Calculated properties

the gas-phase protolysis MoO2(NH2)Cl + NH3 → MoO2(NH2)2 + HCl by r2SCAN-D4//ωB97X-D3(BJ) (remark: the same calculation in ωB97M-V missed its lab check on transition metals' reaction enthalpies) → enthalpy change of the reaction at 298 K 64.4 kJ/mol
gas-phase reaction of CrO2Cl2 with CH3CH(CH3)OH giving CrO2(CH3CH(CH3)O)Cl and HCl by r2SCAN-D4//ωB97X-D3(BJ) (remark: the same calculation in ωB97M-V missed its lab check on transition metals' reaction enthalpies) → enthalpy change of the reaction at 298 K -18.8 kJ/mol
protonolysis reaction MoI4(g) + CH3OH(g) → Mo(CH3O)I3(g) + HI(g) by ωB97M-V//ωB97X-D3(BJ) (remark: this method missed its lab check on transition metals' reaction enthalpies) → enthalpy change of the reaction at 298 K 12.4 kJ/mol, ΔGr at 1 bar and 100 °C 6.7 kJ/mol, ΔGr at 1 bar and 200 °C 5.3 kJ/mol, ΔGr at 1 bar and 300 °C 3.8 kJ/mol, ΔGr at 1 bar and 400 °C 2.2 kJ/mol
gas-phase abstraction reaction between Cu(Me-amd) and oxygen atoms producing Cu(CH3NC(CH3)NCH2) plus OH, Me-amd: N,N'-dimethylacetamidinate by ωB97M-V//ωB97X-D3(BJ) (remark: this method missed its lab check on transition metals' reaction enthalpies) → enthalpy change of the reaction at 298 K -94.7 kJ/mol, ΔGr at 1 bar and 100 °C -99.8 kJ/mol, ΔGr at 1 bar and 200 °C -101.7 kJ/mol, ΔGr at 1 bar and 300 °C -103.7 kJ/mol, ΔGr at 1 bar and 400 °C -105.8 kJ/mol
bimolecular oxidative-addition reaction between RhCl3(g) and Si2H6(g) producing Rh(SiH3)2Cl3(g) by PBE0-D3(BJ)//ωB97X-D3(BJ) (remark: the same calculation in ωB97M-V missed its lab check on transition metals' reaction enthalpies; a ground state's spin is unsure; a species has a lower, rearranged form; an atom bridges the metal and another atom in the product; a species is a high-lying triplet, not what would really form) → enthalpy change of the reaction at 298 K -120.6 kJ/mol
gas-phase reaction between MoF5 and SiF2 yielding the insertion product Mo(SiF3)F4 by ωB97M-V//ωB97X-D3(BJ) (remark: this method missed its lab check on transition metals' reaction enthalpies) → enthalpy change of the reaction at 298 K -182.2 kJ/mol, ΔGr at 1 bar and 100 °C -118.9 kJ/mol, ΔGr at 1 bar and 200 °C -101.5 kJ/mol, ΔGr at 1 bar and 300 °C -84.1 kJ/mol, ΔGr at 1 bar and 400 °C -66.9 kJ/mol
gas-phase silyl group transfer between PtCl2(CO)2 and Si2Cl6 producing Pt(SiCl3)Cl(CO)2 and SiCl4 by PBE0-D3(BJ)//ωB97X-D3(BJ) (remark: not checked against measurements) → enthalpy change of the reaction at 298 K -113.1 kJ/mol
protonolysis reaction Si(CH3)4(g) + CH3SH(g) → Si(CH3)3(SCH3)(g) + CH4(g) by PBE0-D3(BJ)//ωB97X-D3(BJ) → enthalpy change of the reaction at 298 K -67.3 kJ/mol
vapor-phase ligand metathesis of Ti(CH3)Cl3 with AlH(CH3)2 giving TiHCl3 and Al(CH3)3 by ωB97M-V//ωB97X-D3(BJ) (remark: not checked against measurements) → enthalpy change of the reaction at 298 K 13.8 kJ/mol, ΔGr at 1 bar and 100 °C 14.7 kJ/mol, ΔGr at 1 bar and 200 °C 15.4 kJ/mol, ΔGr at 1 bar and 300 °C 16.2 kJ/mol, ΔGr at 1 bar and 400 °C 17.1 kJ/mol
the gas-phase protolysis TaH2F3 + H2 → TaH3F2 + HF by PBE0-D3(BJ)//ωB97X-D3(BJ) (remark: the same calculation in ωB97M-V missed its lab check on transition metals' reaction enthalpies) → enthalpy change of the reaction at 298 K 149.9 kJ/mol
protonolysis reaction MoH2Cl2(g) + H2(g) → MoH3Cl(g) + HCl(g) by PBE0-D3(BJ)//ωB97X-D3(BJ) (remark: the same calculation in ωB97M-V missed its lab check on transition metals' reaction enthalpies) → enthalpy change of the reaction at 298 K 138.9 kJ/mol
vapor-phase ligand metathesis of NbCl5 with In(CH3)3 giving Nb(CH3)Cl4 and In(CH3)2Cl by PW6B95-D3(BJ)//ωB97X-D3(BJ) (remark: not checked against measurements) → enthalpy change of the reaction at 298 K -43.2 kJ/mol
gas-phase ligand exchange ScCp2Cl + AlH3 → ScHCpCl + AlH2Cp by ωB97M-V//ωB97X-D3(BJ) (remark: not checked against measurements) → enthalpy change of the reaction at 298 K 131.0 kJ/mol, ΔGr at 1 bar and 100 °C 115.8 kJ/mol, ΔGr at 1 bar and 200 °C 111.7 kJ/mol, ΔGr at 1 bar and 300 °C 107.6 kJ/mol, ΔGr at 1 bar and 400 °C 103.4 kJ/mol
gas-phase reaction between PtCl2(CO)2 and GeH2 yielding the insertion product Pt(GeH2Cl)Cl(CO)2 by PW6B95-D3(BJ)//ωB97X-D3(BJ) (remark: the same calculation in ωB97M-V missed its lab check on transition metals' reaction enthalpies) → enthalpy change of the reaction at 298 K -264.8 kJ/mol
vapor-phase ligand metathesis of Rh(CH2CHCH2)3 with GeH4 giving RhH(CH2CHCH2)2 and GeH3CH2CHCH2 by r2SCAN-D4//ωB97X-D3(BJ) (remark: not checked against measurements) → enthalpy change of the reaction at 298 K 40.8 kJ/mol
gas-phase reaction CoCp2 + SiF(OSiH3)3 → CoCpF + Si(OSiH3)3(cyclo[CHCHCHCHCH]), second reactant: a molecular model of a fluoride; surface modeled: silica by PBE0-D3(BJ)//ωB97X-D3(BJ) (remark: not checked against measurements) → enthalpy change of the reaction at 298 K 168.0 kJ/mol
vapor-phase ligand metathesis of NbH3F2 with SiH4 giving NbH4F and SiH3F by r2SCAN-D4//ωB97X-D3(BJ) (remark: not checked against measurements) → enthalpy change of the reaction at 298 K 116.1 kJ/mol
vapor-phase ligand metathesis of ZrHF3 with BH3 giving ZrH2F2 and BH2F by PBE0-D3(BJ)//ωB97X-D3(BJ) (remark: not checked against measurements) → enthalpy change of the reaction at 298 K 80.8 kJ/mol
bimolecular gas-phase abstraction step GeH3 + AlF3 → GeH3F + AlF2 by ωB97M-V//ωB97X-D3(BJ) → enthalpy change of the reaction at 298 K 119.4 kJ/mol, ΔGr at 1 bar and 100 °C 115.7 kJ/mol, ΔGr at 1 bar and 200 °C 114.8 kJ/mol, ΔGr at 1 bar and 300 °C 114.0 kJ/mol, ΔGr at 1 bar and 400 °C 113.3 kJ/mol
gas-phase oxidative addition Ir(acac)(cod) + CH4 → IrH(acac)(CH3)(cod), acac: acetylacetonate, cod: 1,5-cyclooctadiene by PW6B95-D3(BJ)//ωB97X-D3(BJ) (remark: the same calculation in ωB97M-V missed its lab check on transition metals' reaction enthalpies; a species has a lower, rearranged form) → enthalpy change of the reaction at 298 K 68.0 kJ/mol
gas-phase reaction between SiBr4 and GeH2 yielding the insertion product GeH2BrSiBr3 by r2SCAN-D4//ωB97X-D3(BJ) → enthalpy change of the reaction at 298 K -191.4 kJ/mol
gas-phase addition MoOCl4 + SiH3N(CH3)2 → Mo(N(CH3)2)(SiH3O)Cl4 by ωB97M-V//ωB97X-D3(BJ) (ωB97X-V for some structures) (remark: not checked against measurements) → enthalpy change of the reaction at 298 K -33.9 kJ/mol, ΔGr at 1 bar and 100 °C 29.0 kJ/mol, ΔGr at 1 bar and 200 °C 46.9 kJ/mol, ΔGr at 1 bar and 300 °C 64.8 kJ/mol, ΔGr at 1 bar and 400 °C 82.6 kJ/mol
protonolysis reaction WCl5(g) + HBr(g) → WBrCl4(g) + HCl(g) by CCSD(T)//ωB97X-D3(BJ) (remark: the same calculation in ωB97M-V missed its lab check on transition metals' reaction enthalpies; strong spin-orbit coupling is left out) → enthalpy change of the reaction at 298 K -7.8 kJ/mol
vapor-phase ligand metathesis of GeH2(CH2CH3)2 with Zn(C2H5)2 giving GeH(CH2CH3)3 and ZnH(C2H5) by PW6B95-D3(BJ)//ωB97X-D3(BJ) (remark: not checked against measurements) → enthalpy change of the reaction at 298 K -12.1 kJ/mol